Simulation summary

Q: What does PET-MAD-S 1.6 (machine-learned potential) give for Mg₂CuSn in F4̄3m (on the lattice of Li2CuSn)?
A: The lowest zone-center optical phonon frequency (negative if imaginary) is 143.2 cm-1.

Task: estimate the DFT (PBEsol) result for CoPt8 in I4/mmm (at 10 GPa).
Answer: lowest zone-center optical phonon frequency (negative if imaginary) 100.5 cm-1

Q: What does PET-MAD-S 1.6 (machine-learned potential) give for InGa₃AsSb₃ in Cm (at 1.5 GPa)?
A: The lowest zone-center optical phonon frequency (negative if imaginary) is 38.68 cm-1.

Q: What does r2SCAN meta-GGA give for NbPt in Amm2 (+1% uniaxial strain along [001])?
A: The lowest zone-center optical phonon frequency (negative if imaginary) is 76.11 cm-1.